Calculated properties

Formula	Space group	Case	Functional	Remark	Result
Bi3SbTe6	R-3m	interstitial Ar, an ordered alloy	DFT-HSE06	a lower state may be missing; spin-orbit coupling matters here, and is left out; the carriers may be the host's own; a charge may not be stable; the guest may have taken a host atom's site; this method missed its lab check	transition level ε(4+/0) measured from the VBM 0.03 eV; transition level ε(4+/0) measured down from the CBM 0.69 eV
monolayer MoS2 with 5.7 O per nm² added	-	recoil ejection of S from the surface, kick along the outward normal to the S atom, which has 2 S-Mo and 1 S-S bonds to the surface and lies 4.55 Å below the highest atom, 1.40 nm² cell at 0 K, one trajectory after a recoil of 6.802 eV	r2SCAN molecular dynamics	-	peak magnitude of the restoring force acting on the S recoil 3.64 eV/Å; vertical distance risen by S at the point of strongest force 0.71 Å; angle between the flight direction and the surface normal as the S comes clear 35 deg; E_kin,∥(S) on clearing the surface 0.46 eV; E_kin of the slab at the instant the ejected S clears the surface 1.29 eV; largest displacement of any substrate atom when the sulfur atom breaks free of the surface 1.26 Å
Ta2Si	I4/mcm	isolated [100] wire in vacuum, 0.45 nm in diameter,, 6 atoms per repeat, as Ta4Si2	PBEsol on rescaled r2SCAN geometries	not checked against measurements	formation energy per atom relative to the parent bulk crystal at 0 K 2.612 eV per atom; excess energy per unit nominal surface area at 0 K 2.93 J/m²
adsorbed MoOI2 on the Mo–Si-terminated t-MoSi2(110) surface (t = tetragonal)	-	-	RPBE//rev-vdW-DF2	the same calculation in rev-vdW-DF2 missed its lab check on binding energies	ΔG_ads (harmonic approximation, 200 °C, 10 Pa) -1.71 eV; ΔG_ads (harmonic approximation, 300 °C, 10 Pa) -1.39 eV; ΔG_ads (harmonic approximation, 400 °C, 10 Pa) -1.07 eV
step Al(CH3)2ClI* + ZrI3* → Zr(CH3)I3* + Al(CH3)ClI* on ZrAl3(110) (D0_23 structure, Al-terminated)	-	-	harmonic transition-state theory on optB88-vdW//rev-vdW-DF2	the same calculation in rev-vdW-DF2 missed its lab check on barriers; the barrier may be too low, as DFT didn't follow the whole path	log10 of the forward rate constant in site⁻¹ s⁻¹ at 200 °C and unit coverages 2.1; log10 of the forward rate constant in site⁻¹ s⁻¹ at 300 °C and unit coverages 3.8; log10 of the forward rate constant in site⁻¹ s⁻¹ at 400 °C and unit coverages 5.0; log₁₀(k_−1/s⁻¹), reverse step, per site with θ = 1 for each reacting adsorbate, T = 300 °C -0.3
gaseous Ga(MeCp)Me	-	name: methyl(methylcyclopentadienyl)gallium	binary-encounter-Bethe (BEB) theory on G0W0 levels//ωB97X-D3(BJ)	not checked against measurements	total electron-impact ionization cross section Q_ion(50 eV) 21.3 Å²; total electron-impact ionization cross section Q_ion(70 eV) 22.2 Å²; total electron-impact ionization cross section Q_ion(100 eV) 21.4 Å²; total electron-impact ionization cross section Q_ion(200 eV) 16.9 Å²; total electron-impact ionization cross section Q_ion(500 eV) 10.0 Å²; total electron-impact ionization cross section Q_ion(1000 eV) 6.17 Å²
bare (100)-oriented TiN surface	-	one impact of a neutral 35 eV Ar atom, incident along the normal, aimed at a point 0.1 Å from the highest atom, which is N, on a line that passes 0.10 Å from N at the top and 0.10 Å from Ti 2.2 Å below the top, slab at 0 K, depths below the host's highest atom, negative above it	r2SCAN molecular dynamics	one trajectory, not a mean	projectile's kinetic energy 37.2 fs into the simulation 0.49 eV; projectile's kinetic energy 63.5 fs into the simulation 1.58 eV; projectile's kinetic energy 100.1 fs into the simulation 3.71 eV; projectile's kinetic energy 113.6 fs into the simulation 6.43 eV; projectile's kinetic energy 124.9 fs into the simulation 7.24 eV; projectile's kinetic energy 146.8 fs into the simulation 7.27 eV
amorphous HfO2 bearing 6.7 OH groups per square nanometer	-	Hf atom (in Cl2Hf; bonded to 2 Cl, and to 4 O of the surface) of the adsorbed product of the step O-H* + O-HfCl3* → (O)2HfCl2* + HCl (earlier: HfCl4 binds at O-H and loses Cl as HCl), coverage 0.84 per nm²	PBEsol ΔSCF on r2SCAN+rVV10 geometries	its lab check passed, but had no case like this; one small patch, and a learned potential made the glass; its calibration, in a metal, may not carry over; the product may have lower forms; less sure for a transition metal in a compound	EB(Hf 4f7/2) (adsorbate-free surface E_vac = 0, calibrated to one experimental line) 20.64 eV
cubic SrTiO3	-	Mo substitutional on Sr	r2SCAN with HSE06 band edges	a further charge may be stable	lowest stable charge state q 0.00 e
β-Si3N4(0001) with 6.0 NH2 and 6.0 NH per nm²	-	band of the symmetric N-H stretch of weakly hydrogen-bonded NH2 bonded to Si (one mode per cell) at the reacting site before the step N-H* + SiHCl3 → N-SiHCl2* + HCl, 1.5 nm² cell	DFT-PBEsol	not checked against measurements; rough, from few k-points	sum of the two in-plane components of the infrared intensity per cell 230 km/mol
one Ir interstitial in carbon-doped oxide (SiCOH) with a methyl-to-Si ratio of 1/3	-	charge 0, mean over cells' lowest sites	HSE06 on r2SCAN geometries	not checked against measurements; the glass is a bond-switching model	dissolution energy with respect to a free Ir atom -2.65 eV
Ag(111)-supported Mn4 cluster	-	unreacted with the surface	DFT-PBEsol	the same calculation in r2SCAN+rVV10 missed its lab check	ΔE(upright or heaped − flat-lying) 0.63 eV